According to HSE06 hybrid DFT, Pb2TcF8 (C2/m) has a calculated energy gap of 4.2 eV. According to HSE06 hybrid DFT, Ba<sub>3</sub>Au<sub>2</sub>Zn<sub>2</sub>As<sub>4</sub> (P-3m1, #164) has a calculated energy gap of 0.0 eV. At the r2SCAN meta-GGA level, LiSbSiO<sub>5</sub> (C2/c, #15) shows a calculated energy gap of 3.7 eV. According to HSE06 hybrid DFT, HfNbO6Sr2 (Fm-3m) has a calculated energy gap of 0.0 eV. At the r2SCAN meta-GGA level, B2 rhodium aluminide shows a calculated energy gap of 0.0 eV. According to HSE06 hybrid DFT, Sr<sub>2</sub>RuNbO<sub>6</sub> (I4/m, #87) has a calculated energy gap of 0.2 eV. At the HSE06 hybrid DFT level, YZnInTe<sub>3</sub> (Cmcm, #63) shows a calculated energy gap of 1.4 eV. According to GW (G₀W₀@r²SCAN), CaTi<sub>2</sub>O<sub>5</sub> (Pmmn, #59) has a calculated energy gap of 5.5 eV. At the HSE06 hybrid DFT level, RbAs2Cl8 (C2/m) shows a calculated energy gap of 1.1 eV. At the HSE06 hybrid DFT level, CeSm<sub>3</sub>N<sub>4</sub> (Cmmm, #65) (remark: 4f levels left out) shows a calculated energy gap of 0.0 eV. At the r2SCAN meta-GGA level, ZrNb<sub>3</sub> (Cmcm, #63) shows a calculated energy gap of 0.0 eV. Measurements on Zr0.25Nb0.75 (alloy) find a band gap of 0 eV (metallic, no gap). At the HSE06 hybrid DFT level, LiCuIn<sub>2</sub>Te<sub>4</sub> (I-4, #82) shows a calculated energy gap of 1.6 eV. According to HSE06 hybrid DFT, BaHoAuTe<sub>3</sub> (Cmcm, #63) (remark: 4f levels left out) has a calculated energy gap of 1.1 eV. At the HSE06 hybrid DFT level, K<sub>3</sub>LuSi<sub>2</sub>O<sub>7</sub> (P6<sub>3</sub>/mmc, #194) shows a calculated energy gap of 5.2 eV. According to r²SCAN+rVV10, Cu<sub>3</sub>P<sub>4</sub>S<sub>3</sub>I<sub>3</sub> (Pnma, #62) has a calculated energy gap of 1.6 eV. According to HSE06 hybrid DFT, C11H11CaNO7 (P-1) has a calculated energy gap of 3.0 eV.